iridium(IV) oxide (#136), rutile-type structure, in shear on (110) along [001], other stresses relaxed / r²SCAN / τ_true at shear strain γ = 1.4% 1.64 GPa / τ_true at shear strain γ = 3.5% 4.09 GPa / τ_true at shear strain γ = 7% 8.14 GPa / τ_true at shear strain γ = 10.5% 12.1 GPa / τ_true at shear strain γ = 14% 15.9 GPa / τ_true at shear strain γ = 17.5% 19.4 GPa
amorphous Al₂O₃ surface model (OH coverage = 7.2 nm⁻²), band of the O-H stretch of hydrogen-bonded OH bonded to two Al (the lower in wavenumber of 2 such; one mode per cell), 1.1 nm² cell / GGA-PBEsol (remark: not checked against measurements; one small patch, and a learned potential made the glass) / infrared intensity I_⊥ (per cell, field perpendicular to the surface plane) 68 km/mol
Ru-site Ti in amorphous Ru₇₂B₂₈, mean over sites / RPBE on r²SCAN geometries (remark: not checked against measurements; a learned potential made the glass; some hops differ from the host atom's; only 1 site gave a value; sites were chosen for an easy hop of the host's atom) / defect-pair binding energy with a neighbouring V_Ru (positive: attractive, negative: repulsive) 0.03 eV
ZrO₂:(Al,Cl) in the polar Pca2₁ phase, 3.12% cation-site Al and 1.56% anion-site Cl, stress-free, one quasi-random Zr31AlO63Cl cell / DFT-LDA (remark: not checked against measurements) / average high-frequency dielectric constant ε_∞ 5.46
amorphous Ga-Zn oxide (Ga:Zn = 1:1), O atom (bonded to 2 Ga and 1 Zn; 2.52 Å from the defect) at interstitial H (charge -1; as H on metal; nearest metals Zn at 1.6 Å, Zn at 1.7 Å, Ga at 3.2 Å, Ga at 3.2 Å and Ga at 3.5 Å) / r²SCAN (remark: not checked against measurements; a learned potential made the glass; usually not the lowest form at this charge; includes a lasting rearrangement of the glass; without the cell's charged background, about 0.2 eV higher per unit of positive charge; with the core hole its sign may differ) / initial-state oxygen 1s core-electron binding energy minus its mean value in the film without defects -0.65 eV / O 1s binding energy shift in the initial-state approximation, relative to the same atom without the defect -0.12 eV
(0001)-oriented wurtzite Al₀.₆₇Sc₀.₃₃N between shorted (110)-oriented molybdenum electrodes, 8 cation planes thick, ordered alloy with zigzag chains of the rarer cation, bcc Mo strained to fit the film, abrupt single-domain model, with Nb in place of the metal of the electrode's first plane at its top interface / PBEsol on r²SCAN+rVV10 geometries (remark: not checked against measurements) / polarisation-induced change in mean electron barrier Δφ_n (both interfaces, up state minus down state) 0.11 eV / up-polarity energy with respect to down polarity 0.39 J m⁻²
gaseous SiO(OH)2, name: dihydroxooxosilicon / binary-encounter-Bethe (BEB) theory on G0W0 levels//ωB97X-D3(BJ) (remark: this method missed its lab check) / total electron-impact ionization cross section at the peak 8.09 Å²
(111)-oriented silicon passivated with one hydrogen atom on each topmost atom, ordered monolayer of the alkene C13H27N (Si-H* + R-CH=CH2 → Si-CH2CH2R*, R = 11-aminoundecyl), 3.13 molecules per nm², 2 per cell / rev-vdW-DF2 (remark: not checked against measurements) / energy of reaction per attached molecule starting from the unfunctionalised substrate and the gas (negative if downhill) -2.30 eV / areal reaction energy ΔE/A (uncoated surface and gas as reference, ΔE < 0 favorable) -7.2 eV/nm²
NbF₅ + SiHCl → Nb(SiHClF)F₄ (insertion, gas phase) / ωB97X-D3(BJ) / r(Nb–F) of the reacting bond in the first reactant 1.87 angstrom / Mayer bond order (MBO) of the reactive Nb–F bond in the first reactant 0.93 / Hirshfeld atomic charge on niobium in reactant 1 1.16 e
an O vacancy near the interface of amorphous HfO2 on amorphous SiO2 (model 2), 1.0 Å into the amorphous HfO2 from interface 1, total charge 0, reaction: the O vacancy + H2 → 2 H on its cations / RPBE (remark: one path at one site in one model; the H2 is bound to the site; the start is hardly a minimum; not checked against measurements) / forward reaction barrier 0.03 eV / reaction energy -1.15 eV
bixbyite yttrium sesquioxide, Ge–Ge complex (Ge_Y–Ge_Y), charge -2, on the Y site with 6 O at 2.25 to 2.33 Å and the Y site with 6 O at 2.28 Å, atom: O with 1 Ge at 1.86 Å and 2 Y at 2.18 to 2.44 Å, 1.9 Å from the defect / r²SCAN ΔSCF (remark: such values missed their lab check) / binding-energy shift of the O 1s photoemission peak from its position in the defect-free material -0.89 eV / initial-state O 1s binding-energy shift with respect to the pristine crystal -0.66 eV / core-hole screening component of the oxygen 1s XPS chemical shift vs. the defect-free crystal -0.23 eV
monoclinic gallium sesquioxide, S–vacancy complex (S_O–V_Ga), on the Ga site with 4 O neighbours at a mean 1.84 Å and the O site with 3 Ga neighbours at a mean 1.91 Å, net spin 1 μB at charge -2 and 0 μB at charge -3 / DD-r²SCAN (remark: one charge is never the lowest (negative U); the host also self-traps holes; such values missed their lab check) / E_em for hole capture at q = -3 (vertical, if radiative) 2.67 eV / vertical photoionization energy for hole emission from charge state -2 4.74 eV